Calculated properties

PdAg3 (213) [I4/mmm, No. 139] was studied in r2SCAN, where its surface energy σ equals 1.18 J/m^2.
The (101) surface of Ba(AsF6)(BF4) [Pnma] was studied in r2SCAN, where its surface energy σ equals 0.28 J/m^2.
Within r2SCAN+rVV10, HfNbB2 (111) [Amm2, No. 38] is found to have a surface energy σ of 3.22 J/m^2.
The (103) surface of YSc2Mg2 [I4/mmm] was studied in r2SCAN, where its surface energy σ equals 1.09 J/m^2.
Within r2SCAN, NaAg23S8F8 (010) [P1, No. 1] (remark: may be polar) is found to have a surface energy σ of 0.33 J/m^2.
Within r2SCAN+U, Mn2Te3O8 (111) [C2/c, No. 15] is found to have a surface energy σ of 0.40 J/m^2.
Ca3Ti2O7 (010) [Cmc21, No. 36] was studied in r2SCAN (remark: perhaps lowered by a distortion), where its surface energy σ equals 0.96 J/m^2.
Ca3ZnO (110) [Pm-3m, No. 221] was studied in r2SCAN, where its surface energy σ equals 0.73 J/m^2.